DFT results

Formula & Case & Functional & Remark & Result \\
\hline
N on Se's site beside a vacancy of Se across the layer in free-standing monolayer 2H-WSe$_{2}$ & - & hybrid DFT (HSE06) & such values missed their lab check & (+/0) defect level above the top of the valence band 0.63 eV; (+/0) defect level below the bottom of the conduction band 1.44 eV; CTL (+1/0) w.r.t. vacuum -4.84 eV; (0/−) defect level above the top of the valence band 1.55 eV; (0/−) defect level below the bottom of the conduction band 0.53 eV; CTL (0/-1) w.r.t. vacuum -3.92 eV \\
an isolated pair of neutral Rh and Re atoms & lowest electronic state found, classical scattering by the repulsive part of the potential, by centre-of-mass energy & scalar-relativistic LDA & not checked against measurements & momentum-transfer cross section at 100 eV 4.74 Å²; momentum-transfer cross section at 300 eV 3.26 Å²; momentum-transfer cross section at 1000 eV 1.97 Å²; momentum-transfer cross section at 3000 eV 1.11 Å² \\
a-InGaZnO$_{4}$ model prepared by cooling at 270 K/ps & Zn atom (bonded to 4 O; 2.93 Å from the defect) at interstitial H (charge -1; as H on metal; nearest metals Zn at 1.7 Å, In at 1.8 Å, Zn at 2.9 Å, Ga at 3.2 Å and In at 3.4 Å) & DFT (r2SCAN) & such values missed their lab check; a learned potential made the glass; usually not the lowest form at this charge; includes a lasting rearrangement of the glass & electric quadrupole interaction constant C_Q(⁶⁷Zn) 13.3 MHz; asymmetry η$_{Q}$ of the quadrupole coupling tensor 0.75 \\
an O vacancy near the interface of amorphous ZrO2 on amorphous Al2O3 & 3.1 Å into the amorphous ZrO2 from interface 2, at a site bonded to 2 Zr & HISS & one site in one model; shallow levels aren't counted; a lower structure may be missing & equilibrium trap charge state with E$_{F}$ at E$_{v}$ of a-ZrO$_{2}$ 2 e; charge state of lowest formation energy at the conduction band minimum of amorphous ZrO$_{2}$ 0.00 e \\
HI adsorbed on amorphous SiO2 with 4.1 OH per nm² & coverage 0.69 per nm², intact & HSE06-D3//r²SCAN+rVV10 & the same calculation in r2SCAN+rVV10 missed its lab check; one small patch, and a learned potential made the glass; the surface is metastable, as it has a lower form & E$_{ads}$ (negative for stable adsorption) -0.53 eV \\
H$_{2}$_ad → 2 H_ad on Pt(111) & - & r²SCAN+rVV10//rev-vdW-DF2 & not checked against measurements & reaction energy for separately adsorbed reactants and products -1.13 eV \\
substrate-free HfO$_{2}$ film 2 cation layers thick, cut parallel to the (111) plane of the monoclinic P21/c crystal & with 4 H2O taken up on each face per 49 Å² cell & r²SCAN+rVV10 & not checked against measurements & cation Bader charge averaged over cation layer 1 on both sides (layer 1 = outermost) 2.66 e \\
freestanding (001)-oriented nonpolar Pbcn ZrO$_{2}$ thin film with a thickness of 2 cation layers & indexed on a 5.0 × 5.6 × 5.2 Å cell, bare & r²SCAN+rVV10 & not checked against measurements; the Pbcn crystal isn't quite a minimum; the film left that phase as it relaxed, and what it became depends on the search; the k-mesh can miss a band edge & ionisation energy (mean of both faces) 7.13 eV; electron affinity averaged over both surfaces 2.62 eV; computed energy band gap (counting any surface states) 4.5 eV \\
Ag(111) with 0.9 Cl per nm² on its terrace & etch step *AgCl + *Cl → AgCl2(g) (the Ag is an adatom, and takes Cl from the terrace), 1.15 nm² cell & rev-vdW-DF2//r²SCAN+rVV10 & not checked against measurements; its electronic state is in doubt; the open-shell product is less sure & E$_{rxn}$ to the isolated products 3.06 eV; product desorption energy 3.04 eV; product desorption energy from the most stable adsorption geometry found 3.24 eV \\
gas-phase dissociation GeH2Et⁺ → GeHEt + H⁺ & - & ωB97M-V//ωB97X-D3(BJ) & not checked against measurements & 0 K dissociation energy 8.64 eV \\
antiparallel bilayer of SnSe2 on HfSe2 midway between AbC AcB and AbC BaC stacking & sites lettered from the bottom, anions in capitals, strained to a common lattice & optB86b-vdW & not checked against measurements & Δφ (electrostatic potential in vacuum, above minus below) -8.6 mV \\
stack of α-In2Se3-type Ga2Se3 (fourfold side up), α-In2Se3-type Ga2Se3 (fourfold side up) and α-In2Se3-type Ga2Se3 (fourfold side down) (bottom to top) in AcBbA BaCcB CaAbC stacking & sites lettered from the bottom, anions in capitals & rev-vdW-DF2 with spin-orbit coupling & not checked against measurements; rough, as the gap is nearly or fully closed & layer 2 contribution to the CBM (layers counted from the bottom) 50 %; layer 3 contribution to the CBM (layers counted from the bottom) 43 % \\